Q: What does r²SCAN+U shifted to the HSE06 gap give for MnFeO₃ (space group Ibca)?
A: The static index of refraction (electronic only) is 2.30, the optical dielectric constant is 5.28, the real part of the complex refractive index at 589 nm is 2.43, the long-wavelength birefringence is 0.042, the 589 nm birefringence is 0.041 and the direct absorption onset at α = 1 μm⁻¹ is 2.91 eV.

Task: estimate the r²SCAN shifted to the HSE06 gap result for La₂HfSe₅ (space group Pnma).
Answer: static index of refraction (electronic only) 2.98, optical dielectric constant 8.91, real part of the complex refractive index at 589 nm 3.44, long-wavelength birefringence 0.105, 589 nm birefringence 0.279 and direct absorption onset at α = 1 μm⁻¹ 1.99 eV

Q: What does r²SCAN shifted to the HSE06 gap give for B₂SO₆ (space group Ibam)?
A: The static index of refraction (electronic only) is 1.64, the optical dielectric constant is 2.70, the real part of the complex refractive index at 589 nm is 1.65, the long-wavelength birefringence is 0.017, the 589 nm birefringence is 0.017 and the Abbe number is 91.

Q: What does r²SCAN shifted to the HSE06 gap give for ErMgInS₄ (space group Imma)?
A: The static index of refraction (electronic only) is 2.36, the optical dielectric constant is 5.55, the real part of the complex refractive index at 589 nm is 2.49, the long-wavelength birefringence is 0.048, the 589 nm birefringence is 0.042 and the direct absorption onset at α = 1 μm⁻¹ is 1.82 eV.

Task: estimate the r²SCAN shifted to the HSE06 gap with spin–orbit coupling result for Mg₈Sn₃Si (space group Pm3̄m).
Answer: static index of refraction (electronic only) 3.89, optical dielectric constant 15.1, real part of the complex refractive index at 589 nm 5.66, direct absorption onset at α = 1 μm⁻¹ 1.69 eV, computed offset of the absorption onset above the band gap 1.48 eV and direct absorption onset at α = 10 μm⁻¹ 2.17 eV

Q: What does r²SCAN+rVV10 shifted to the HSE06 gap give for K2Na2ZnAs2 (space group R-3m)?
A: The static index of refraction (electronic only) is 2.34, the optical dielectric constant is 5.47, the real part of the complex refractive index at 589 nm is 2.79, the long-wavelength birefringence is 0.483, the 589 nm birefringence is 0.669 and the direct absorption onset at α = 1 μm⁻¹ is 1.95 eV.

Task: estimate the r²SCAN shifted to the HSE06 gap result for ivsite (Na₃(HSO₄)(SO₄)).
Answer: static index of refraction (electronic only) 1.49, optical dielectric constant 2.22, real part of the complex refractive index at 589 nm 1.50, long-wavelength birefringence 0.011, 589 nm birefringence 0.012 and Abbe number 85
As measured, Na3(HSO4)(SO4) (P21/c) has a refractive index of 1.459 (at 589 nm, least principal value).

Q: What does r²SCAN shifted to the HSE06 gap give for Ag2GeO3 (space group Cmc21)?
A: The static index of refraction (electronic only) is 2.14, the optical dielectric constant is 4.60, the real part of the complex refractive index at 589 nm is 2.32, the long-wavelength birefringence is 0.069, the 589 nm birefringence is 0.158 and the direct absorption onset at α = 1 μm⁻¹ is 1.77 eV.